DFT results

Compound; Symmetry; Functional; Result
V₂OF₅; P1, No. 1; r2SCAN+U; "V 3d electron count per atom (filled states) 2.9; VBM-referenced center of mass of the occupied V 3d partial DOS -3.27 eV; O 2p electron count per atom (filled states) 4.6; VBM-referenced center of mass of the occupied O 2p partial DOS -4.01 eV; F 2p electron count per atom (filled states) 5.6; VBM-referenced center of mass of the occupied F 2p partial DOS -5.10 eV"
LaIrAs; P6₃/mmc, No. 194; DFT-r2SCAN; "As 4s electron count per atom (filled states) 1.5; occupied As 4s band centre relative to EF -11.57 eV; As 4p electron count per atom (filled states) 3.6; occupied As 4p band centre relative to EF -3.78 eV"
K₃Sb₂(NO₃)₂F₇; C2/m, No. 12; DFT-r2SCAN; "N 2p electron count per atom (filled states) 1.8; VBM-referenced center of mass of the occupied N 2p partial DOS -7.57 eV; O 2p electron count per atom (filled states) 4.5; VBM-referenced center of mass of the occupied O 2p partial DOS -2.96 eV; F 2p electron count per atom (filled states) 5.6; VBM-referenced center of mass of the occupied F 2p partial DOS -3.56 eV"
Y₃Ag₂Ge₄; C2/m, No. 12; DFT-r2SCAN; "Y 4d electron count per atom (filled states) 2.1; occupied Y 4d band centre relative to EF -2.57 eV; Ag 4d electron count per atom (filled states) 9.7; occupied Ag 4d band centre relative to EF -5.86 eV; Ge 4s electron count per atom (filled states) 1.4; occupied Ge 4s band centre relative to EF -9.15 eV"
FePd₅Ag₂; I4/mmm, No. 139; DFT-r2SCAN; "Fe 3d electron count per atom (filled states) 6.3; occupied Fe 3d band centre relative to EF -4.05 eV; Pd 4d electron count per atom (filled states) 9.4; occupied Pd 4d band centre relative to EF -2.56 eV; Ag 4d electron count per atom (filled states) 9.8; occupied Ag 4d band centre relative to EF -4.37 eV"
La₂RhGa₈; P4/mmm, No. 123; DFT-r2SCAN; "Ga 4s electron count per atom (filled states) 1.1; occupied Ga 4s band centre relative to EF -5.95 eV; Ga 4p electron count per atom (filled states) 1.8; occupied Ga 4p band centre relative to EF -3.06 eV"
Sr2Ni4InGe3; P-4m2; DFT-r2SCAN; "Ni 3d electron count per atom (filled states) 8.9; occupied Ni 3d band centre relative to EF -1.78 eV; In 5s electron count per atom (filled states) 1.3; occupied In 5s band centre relative to EF -5.78 eV; In 5p electron count per atom (filled states) 2.3; occupied In 5p band centre relative to EF -3.10 eV"
TbSF; P4/nmm, No. 129; DFT-r2SCAN; "Tb 5d electron count per atom (filled states) 1.5; VBM-referenced center of mass of the occupied Tb 5d partial DOS -3.95 eV; S 3p electron count per atom (filled states) 4.7; VBM-referenced center of mass of the occupied S 3p partial DOS -1.83 eV; F 2p electron count per atom (filled states) 5.6; VBM-referenced center of mass of the occupied F 2p partial DOS -5.91 eV"
MgMn₂(PO₄)₂F₂; P1, No. 1; r2SCAN+U; "Mn 3d electron count per atom (filled states) 4.8; VBM-referenced center of mass of the occupied Mn 3d partial DOS -3.65 eV; P 3p electron count per atom (filled states) 1.0; VBM-referenced center of mass of the occupied P 3p partial DOS -5.82 eV; O 2p electron count per atom (filled states) 5.1; VBM-referenced center of mass of the occupied O 2p partial DOS -3.60 eV"
V₄Cr₃Ru₂; P-3m1, No. 164; DFT-r2SCAN; "V 3d electron count per atom (filled states) 3.9; occupied V 3d band centre relative to EF -2.16 eV; Cr 3d electron count per atom (filled states) 5.1; occupied Cr 3d band centre relative to EF -2.21 eV; Ru 4d electron count per atom (filled states) 7.3; occupied Ru 4d band centre relative to EF -3.52 eV"
Ba₂SmCu₃O₇; Pmmm, No. 47; DFT-r2SCAN; "Ba 5p electron count per atom (filled states) 5.9; occupied Ba 5p band centre relative to EF -10.87 eV; Sm 5d electron count per atom (filled states) 1.3; occupied Sm 5d band centre relative to EF -3.52 eV; Cu 3d electron count per atom (filled states) 9.2; occupied Cu 3d band centre relative to EF -2.75 eV"
Nb₄Rh₅As₅; I-4, No. 82; DFT-r2SCAN; "As 4p electron count per atom (filled states) 3.6; VBM-referenced center of mass of the occupied As 4p partial DOS -3.34 eV"